DFT results

crystal  space group  case  functional  remark  result
Pd<sub>6</sub>Ni<sub>2</sub>AgSn<sub>3</sub>  #12  -  SG4  -  D(E) averaged from about 0.4 eV below to about 0.4 eV above E<sub>F</sub> 0.357 states/eV per atom
BeCu<sub>2</sub>SnSe<sub>4</sub>  #39  -  mTASK  -  D(E) averaged from about 0.4 eV below to about 0.4 eV above E<sub>F</sub> 0.235 states/eV per atom
Hf<sub>4</sub>Au<sub>4</sub>BiSb<sub>3</sub>  #42  -  HSE06+D3(BJ)  -  D(E) averaged from about 0.4 eV below to about 0.4 eV above E<sub>F</sub> 0.347 states/eV per atom
Mo3VSe3Te5  P3m1  -  MS1  -  D(E) averaged from about 0.4 eV below to about 0.4 eV above E<sub>F</sub> 0.121 states/eV per atom; spin polarization ratio near the Fermi energy 25.22 %; largest on-site spin moment 1.141 μB
ZrCr<sub>2</sub>Pd<sub>9</sub>  #123  -  GGA-PBEsol  -  D(E) averaged from about 0.4 eV below to about 0.4 eV above E<sub>F</sub> 0.929 states/eV per atom; spin polarization ratio near the Fermi energy 48.70 %; largest on-site spin moment 2.874 μB
Ti<sub>4</sub>MoSe<sub>8</sub>  #12  -  GGA-PBEsol  -  D(E) averaged from about 0.4 eV below to about 0.4 eV above E<sub>F</sub> 0.627 states/eV per atom; spin polarization ratio near the Fermi energy -4.14 %; largest on-site spin moment 1.049 μB
Y4Si5Ge3  C2  on the lattice of Y4Sn3Si5  LDA  -  D(E) averaged from about 0.4 eV below to about 0.4 eV above E<sub>F</sub> 0.435 states/eV per atom
HfGa2-type TiAl<sub>2</sub>  -  (100) biaxial strain, ε = -2.4%  HSE  -  D(E) averaged from about 0.4 eV below to about 0.4 eV above E<sub>F</sub> 0.298 states/eV per atom
Ga<sub>7</sub>P<sub>2</sub>Bi<sub>4</sub>Sb  #160  -  LDA  -  D(E) averaged from about 0.4 eV below to about 0.4 eV above E<sub>F</sub> 0.112 states/eV per atom
HfPtMn  #107  -  TM  -  D(E) averaged from about 0.4 eV below to about 0.4 eV above E<sub>F</sub> 0.617 states/eV per atom; largest on-site spin moment 3.332 μB
NbSn<sub>3</sub>S<sub>5</sub>Se<sub>3</sub>  #8  under 0.5 GPa pressure  LAK  -  D(E) averaged from about 0.4 eV below to about 0.4 eV above E<sub>F</sub> 0.305 states/eV per atom
CoNi<sub>5</sub>S<sub>8</sub>  #216  uniaxially strained by +2.4% along [110], zero transverse strain  r²SCAN  -  D(E) averaged from about 0.4 eV below to about 0.4 eV above E<sub>F</sub> 0.565 states/eV per atom; strain energy 4.885 meV per atom; stress along the uniaxial loading direction (positive for tension) 4.651 GPa
Ni<sub>6</sub>SiGe  #166  -  GGA-PBEsol  -  D(E) averaged from about 0.4 eV below to about 0.4 eV above E<sub>F</sub> 0.655 states/eV per atom
Sn<sub>3</sub>Te<sub>4</sub>  #14  -  MS0  -  D(E) averaged from about 0.4 eV below to about 0.4 eV above E<sub>F</sub> 0.461 states/eV per atom
TaNbS<sub>4</sub>  #164  (0001) biaxial strain, ε = +2%  LDA  -  D(E) averaged from about 0.4 eV below to about 0.4 eV above E<sub>F</sub> 0.721 states/eV per atom
Ga2In2B2AsSb5  Pmm2  -  SCAN  -  D(E) averaged from about 0.4 eV below to about 0.4 eV above E<sub>F</sub> 0.048 states/eV per atom
Ba3Cu6SiGe2  C2/m  C2/m order with 56% unlike pairs  GGA-PBEsol  -  D(E) averaged from about 0.4 eV below to about 0.4 eV above E<sub>F</sub> 0.453 states/eV per atom; total energy with respect to the C2/m configuration with 67% unlike-atom pairs -0.049 meV per atom
Ti<sub>3</sub>C  #62  -  r²SCAN  -  D(E) averaged from about 0.4 eV below to about 0.4 eV above E<sub>F</sub> 0.655 states/eV per atom; G<sub>VRH</sub> 102.6 GPa; Hill Young's modulus E<sub>H</sub> 254.3 GPa; Voigt-Reuss-Hill Poisson ratio ν<sub>VRH</sub> 0.239; longitudinal sound velocity v<sub>l</sub> (polycrystalline) 7.866 km/s; transverse elastic wave velocity in the polycrystal 4.604 km/s
Sr8Ir4Fe3Co  R3m  -  r²SCAN  -  D(E) averaged from about 0.4 eV below to about 0.4 eV above E<sub>F</sub> 0.639 states/eV per atom; spin polarization ratio near the Fermi energy -30.66 %; largest on-site spin moment 2.747 μB
Ca<sub>3</sub>Fe<sub>2</sub>O<sub>5</sub>Br<sub>2</sub>  #139  (001) biaxial strain, ε<sub>∥</sub> = -4.5%, ε<sub>⊥</sub> = 0  rev-vdW-DF2  -  D(E) averaged from about 0.4 eV below to about 0.4 eV above E<sub>F</sub> 0.449 states/eV per atom; spin polarization ratio near the Fermi energy -56.94 %; largest on-site spin moment 2.089 μB
Ba<sub>2</sub>SrY<sub>3</sub>Ag<sub>3</sub>In<sub>3</sub>  #44  -  BLYP  -  D(E) averaged from about 0.4 eV below to about 0.4 eV above E<sub>F</sub> 0.730 states/eV per atom
NbS<sub>2</sub>  #194  under uniaxial strain of -1% in the [11-20] direction  GFN1-xTB (tight binding)  doubtful: it relaxed to a cell whose proportions differ from the given one's by over 8%  D(E) averaged from about 0.4 eV below to about 0.4 eV above E<sub>F</sub> 0.912 states/eV per atom; strain energy 0.325 meV per atom; stress along the uniaxial loading direction (positive for tension) -0.974 GPa
W<sub>7</sub>Rh<sub>6</sub>  #166  at the lattice parameters of Hf<sub>7</sub>Rh<sub>6</sub>  GGA-PBEsol  -  D(E) averaged from about 0.4 eV below to about 0.4 eV above E<sub>F</sub> 0.932 states/eV per atom
Co2NiIr2Al5  P-1  P-1 order  HSE  doubtful: a missing or small moment may come from starting with too little spin, or none  D(E) averaged from about 0.4 eV below to about 0.4 eV above E<sub>F</sub> 0.270 states/eV per atom
SrLaVO<sub>4</sub>  #65  -  GGA-PBEsol  -  D(E) averaged from about 0.4 eV below to about 0.4 eV above E<sub>F</sub> 0.348 states/eV per atom; spin polarization ratio near the Fermi energy 54.42 %; largest on-site spin moment 1.355 μB
SnSi<sub>6</sub>C<sub>3</sub>Ge<sub>4</sub>  #8  -  LDA  -  D(E) averaged from about 0.4 eV below to about 0.4 eV above E<sub>F</sub> 0.188 states/eV per atom
HfTi<sub>2</sub>VO<sub>8</sub>  #21  -  GGA-PBEsol  -  D(E) averaged from about 0.4 eV below to about 0.4 eV above E<sub>F</sub> 0.328 states/eV per atom; spin polarization ratio near the Fermi energy 86.70 %; largest on-site spin moment 0.882 μB
KScTe<sub>4</sub>  #125  -  GGA-PBEsol  -  D(E) averaged from about 0.4 eV below to about 0.4 eV above E<sub>F</sub> 0.294 states/eV per atom; G<sub>VRH</sub> 18.41 GPa; Hill Young's modulus E<sub>H</sub> 46.46 GPa; stiffness matrix element C11 75.25 GPa; stiffness matrix element C12 47.23 GPa; stiffness matrix element C13 10.84 GPa
ScMnH<sub>5</sub>  #15  -  r²SCAN  doubtful  D(E) averaged from about 0.4 eV below to about 0.4 eV above E<sub>F</sub> 0.260 states/eV per atom
ZrTeSe  #164  -  r2SCAN+D3(BJ)  -  D(E) averaged from about 0.4 eV below to about 0.4 eV above E<sub>F</sub> 0.236 states/eV per atom; G<sub>VRH</sub> 20.82 GPa; Hill Young's modulus E<sub>H</sub> 50.73 GPa; stiffness matrix element C11 90.04 GPa; stiffness matrix element C12 18.50 GPa; stiffness matrix element C13 10.56 GPa
HfZr<sub>3</sub>STe<sub>7</sub>  #156  (0001) biaxial strain, ε = -0.8%  HSE06+D3(BJ)  -  D(E) averaged from about 0.4 eV below to about 0.4 eV above E<sub>F</sub> 0.177 states/eV per atom
Ti<sub>3</sub>Pd<sub>4</sub>Si<sub>4</sub>  #71  -  rVV10  doubtful: the average over energy may be far from the value at the Fermi level itself, and can even change the other way  D(E) averaged from about 0.4 eV below to about 0.4 eV above E<sub>F</sub> 0.602 states/eV per atom